TiAl (space group P-6m2) by r2SCAN meta-GGA → density of states within about 0.4 eV of the Fermi level 1.018 states/eV per atom
Zr3Ru2WSi3 (space group Amm2) by DFT (PBE) → density of states within about 0.4 eV of the Fermi level 0.397 states/eV per atom
dicobalt phosphide (space group I4/mmm), (001) biaxial strain, ε$_∥$ = +1.5% by DFT-LDA → density of states within about 0.4 eV of the Fermi level 0.618 states/eV per atom
delta-Pd$_2$Al$_3$, neutral interstitial oxygen (O$_\text{i}$), 30-atom supercell by DFT (PBEsol) → density of states within about 0.4 eV of the Fermi level 0.235 states/eV per atom
Nb$_3$CN$_2$ (space group P$\bar{6}$m2), neutral vacant carbon site (VC), 24-atom supercell by WC → density of states within about 0.4 eV of the Fermi level 0.335 states/eV per atom
ScNbSi (scandium niobium silicide) (space group Fmmm), aluminum at the silicon position (AlSi), doped with 25% aluminum by AM05 → density of states within about 0.4 eV of the Fermi level 0.737 states/eV per atom
CuOsO3 (space group R-3c), Ag substituting for Cu, 1 in 8 by DFT-LDA → density of states within about 0.4 eV of the Fermi level 0.689 states/eV per atom
TaW$_6$Mo intermetallic (space group P2/m), neutral vacant tantalum site (VTa), 32-atom supercell by DFT (PBE) → density of states within about 0.4 eV of the Fermi level 0.500 states/eV per atom
V$_2$TaNbO$_8$ (vanadium tantalum niobium oxide) (space group Pm) by DFT-LDA → density of states within about 0.4 eV of the Fermi level 0.440 states/eV per atom, spin polarisation near the Fermi level 58.79 %, largest spin moment on one atom 1.182 μB, energy of mixing from VNbO4 and VTaO4 in the Pmn21 structure -4.914 meV/atom
HfZrTiSe6 (space group P3m1) by PBE+D3(BJ) → density of states within about 0.4 eV of the Fermi level 0.214 states/eV per atom
Ti$_3$CrN$_4$ (titanium chromium nitride) (space group P4/mmm) by DFT (PBEsol) → density of states within about 0.4 eV of the Fermi level 0.438 states/eV per atom, largest spin moment on one atom 2.056 μB
Mo3VS7Se (space group P3m1), Cr substituting for Mo (site 3 of 3), 16.7% Cr by rev-vdW-DF2 → density of states within about 0.4 eV of the Fermi level 0.218 states/eV per atom, spin polarisation near the Fermi level -12.25 %, net spin moment of the cell 1.409 μB, largest spin moment on one atom 0.659 μB
SnGe (tin germanide) (space group P4/nmm), arsenic at the germanium position (AsGe), 1 of 16 replaced by DFT (PBEsol) → density of states within about 0.4 eV of the Fermi level 0.538 states/eV per atom
CoNi3Si4 (space group Pm), Al substituting for Si (site 3 of 4), 1 in 16 by r2SCAN meta-GGA → density of states within about 0.4 eV of the Fermi level 0.275 states/eV per atom
ScRu$_2$ intermetallic (space group P6$_3$/mmc), titanium at the scandium position (TiSc), doped with 25% titanium by DFT (PBEsol) (remark: doubtful: the average over energy may be far from the value at the Fermi level itself, and can even change the other way) → density of states within about 0.4 eV of the Fermi level 1.059 states/eV per atom
LuCoMnSi$_2$ (lutetium cobalt manganese silicide) (space group I$\bar{4}$m2), yttrium at the lutetium position (YLu), 1 of 5 replaced by r2SCAN meta-GGA → density of states within about 0.4 eV of the Fermi level 0.533 states/eV per atom, spin polarisation near the Fermi level 20.51 %, net spin moment of the cell 16.72 μB, largest spin moment on one atom 2.827 μB
CdSnSb$_2$ (cadmium tin antimonide) (space group R3m) by r2SCAN meta-GGA → density of states within about 0.4 eV of the Fermi level 0.217 states/eV per atom
YFe2Si2 (space group I4/mmm), In substituting for Si, 1 in 10 by DFT (PBEsol) → density of states within about 0.4 eV of the Fermi level 0.882 states/eV per atom, spin polarisation near the Fermi level -26.34 %, net spin moment of the cell 3.715 μB, largest spin moment on one atom 0.681 μB
AlB2-type titanium diboride, molybdenum at the titanium position (MoTi), 1 of 8 replaced by DFT (PBEsol) → density of states within about 0.4 eV of the Fermi level 0.209 states/eV per atom
W2MoSi6 (space group Fmmm), neutral W vacancy, 27-atom cell by DFT (PBE) → density of states within about 0.4 eV of the Fermi level 0.168 states/eV per atom
VSSe (space group P3m1) by DFT-LDA → density of states within about 0.4 eV of the Fermi level 0.609 states/eV per atom, spin polarisation near the Fermi level -10.60 %, largest spin moment on one atom 0.829 μB
MnFe$_2$Pd$_2$Ni$_7$ intermetallic (space group Pm), aluminum at the nickel position (AlNi) (site 5 of 7), doped with 7.14% aluminum by DFT (PBE) → density of states within about 0.4 eV of the Fermi level 0.829 states/eV per atom, spin polarisation near the Fermi level -44.27 %, net spin moment of the cell 27.59 μB, largest spin moment on one atom 3.533 μB
Pd4Al3Ge (space group R3) by DFT (PBE) (remark: doubtful) → density of states within about 0.4 eV of the Fermi level 0.220 states/eV per atom
Hf$_5$ZrCN$_5$ (space group P1), oxygen at the carbon position (OC), 1 of 4 replaced by DFT (PBEsol) → density of states within about 0.4 eV of the Fermi level 0.289 states/eV per atom
molybdenum mononitride (space group P6$_3$/mmc), tungsten at the molybdenum position (WMo) (site 1 of 2), doped with 25% tungsten by r2SCAN meta-GGA → density of states within about 0.4 eV of the Fermi level 0.358 states/eV per atom
ZrNbN2 (space group P-6m2) by DFT (PBE) → density of states within about 0.4 eV of the Fermi level 0.372 states/eV per atom
Si$_6$CGe$_5$ (space group P3m1), arsenic at the germanium position (AsGe) (site 1 of 5), 1 of 15 replaced by DFT-LDA → density of states within about 0.4 eV of the Fermi level 0.112 states/eV per atom
IrPdGe (iridium palladium germanide) (space group P4/nmm), neutral vacant germanium site (VGe), 24-atom supercell by DFT-LDA → density of states within about 0.4 eV of the Fermi level 0.789 states/eV per atom
HfZrTi$_2$N$_4$ (hafnium zirconium titanium nitride) (space group I$\bar{4}$m2) by r2SCAN meta-GGA → density of states within about 0.4 eV of the Fermi level 0.388 states/eV per atom
Ti$_3$VC$_2$N$_2$ (space group R3m), sulfur at the carbon position (S$_\text{C}$) (next to 3 Ti and 3 V), doped with 12.5% sulfur by LAK → density of states within about 0.4 eV of the Fermi level 0.368 states/eV per atom
ZrTi$_2$N$_3$ (zirconium titanium nitride) (space group P$\bar{3}$m1), hafnium at the zirconium position (HfZr), 1 of 4 replaced by DFT (PBE) → density of states within about 0.4 eV of the Fermi level 0.389 states/eV per atom
SnPtSSe$_3$ (space group P3m1) by DFT-LDA → density of states within about 0.4 eV of the Fermi level 0.211 states/eV per atom